Task: estimate the r²SCAN+U result for a disordered solid solution of Ta2V0.75Fe0.25O6 [P42/mnm].
Answer: formation energy per atom -3.0 eV per atom

Task: estimate the r2SCAN meta-GGA result for a random alloy of Ba0.492Sr0.508O [Fm-3m].
Answer: formation energy per atom -2.8 eV per atom

Task: estimate the r2SCAN meta-GGA result for a disordered solid solution of Sc0.25Gd1.75O3 [Ia-3].
Answer: formation energy per atom -3.7 eV per atom

Task: estimate the r2SCAN meta-GGA result for a disordered solid solution of Hf2Si0.5Ni0.5 [I4/mcm].
Answer: formation energy per atom -0.5 eV per atom

Task: estimate the r2SCAN meta-GGA result for a disordered solid solution of Nb0.75V0.25 [Im-3m].
Answer: formation energy per atom 0.0 eV per atom

Task: estimate the r2SCAN meta-GGA result for a random alloy of Gd0.625Bi0.375VO4 [I41/amd].
Answer: formation energy per atom -2.8 eV per atom

Task: estimate the r²SCAN+rVV10 result for HfTeS4 [C2/m].
Answer: formation energy per atom -0.9 eV per atom

Task: estimate the r²SCAN+U+rVV10 result for CoSeO3·H2O [P21/c].
Answer: formation energy per atom -1.1 eV per atom

In the lab, GaN (P63mc) shows a formation enthalpy of -37.7 kcal/mol (standard heat of formation extracted from N2 equilibrium pressure curve, equilibrium N2 pressure).
Task: estimate the r2SCAN meta-GGA result for wurtzite gallium nitride.
Answer: formation energy per atom -0.7 eV per atom

Task: estimate the r2SCAN meta-GGA result for a random alloy of Ca0.5Sr0.5MoO4 [I41/a].
Answer: formation energy per atom -2.8 eV per atom

Task: estimate the r2SCAN meta-GGA result for Sn3SbF9 [Pbcm].
Answer: formation energy per atom -2.4 eV per atom

Q: What does r²SCAN+U give for a random alloy of Fe0.5Ti1.5O3 [R-3c]?
A: The formation energy per atom is -2.9 eV per atom.

Q: What does r²SCAN+rVV10 give for ZrTe2S [P21/m]?
A: The formation energy per atom is -1.0 eV per atom.

Q: What does r2SCAN meta-GGA give for a disordered solid solution of La0.267Y0.733Ir3B2 [P6/mmm]?
A: The formation energy per atom is -0.7 eV per atom.

Q: What does r2SCAN meta-GGA give for monoclinic aluminum niobate?
A: The formation energy per atom is -3.1 eV per atom.

Task: estimate the r²SCAN+U result for orthorhombic GdTiO3.
Answer: formation energy per atom -3.5 eV per atom